DFT results

GGA-PBEsol run on RuCoNi (Cm), +2.4% biaxial strain in the (100) plane, other dimensions held finished: mean nearest-neighbour distance = 2.528 angstrom, minimum distance from Ni to its nearest neighbors = 2.542 angstrom, distance from Ni to its farthest first-shell neighbor = 2.634 angstrom
r²SCAN run on PtMn (P4/mmm), +4.5% shear strain between [100] and [001] finished: electronic density of states near the Fermi level (within about 0.4 eV) = 0.358 states/eV per atom, largest local magnetic moment (spin contribution) = 3.993 μ_B [expt.: unstrained PtMn (tetragonal, P4/mmm): ordered moment = 4.3 μB (for Mn, 290 K)]
GGA-PBEsol run on D03 Fe3Al, at 5 GPa (remark: doubtful: the average over energy may be far from the value at the Fermi level itself, and can even change the other way) finished: electronic density of states near the Fermi level (within about 0.2 eV) = 0.906 states/eV per atom, spin polarisation near the Fermi level = -23.44 %
GGA-PBEsol run on BaPbTi2O6 (Amm2), -0.8% uniaxial strain along [001] finished: E_strain = 0.487 meV/atom, stress along the uniaxial loading direction (positive for tension) = -1.283 GPa
GGA-PBE run on RhCu2Al6 (C2/m), -2% uniaxial strain along [100] finished: distance from Al to its farthest first-shell neighbor = 3.150 angstrom, avg. transverse strain ε_T = 0.704 %
SevenNet-0 (machine-learned potential) run on ordered Ga1.5In0.5O3 (Cm) finished: heat of formation = -1.7 eV atom⁻¹
MACE-MPA-0+D3(BJ) (machine-learned potential) run on YIn2AlO6 (R3), -0.8% uniaxial strain along [0001] finished: volume per atom = 12 Å^3/atom
GGA-PBE run on W2MoS9 (Cmmm), at 3 GPa finished: electronic density of states near the Fermi level (within about 0.4 eV) = 0.627 states/eV per atom